Q: What does r2SCAN give for monoclinic Ca6Dy4As6S3 (space group C2/m) (remark: 4f moments left out)?
A: The magnetic moment is 0.0 μB/atom.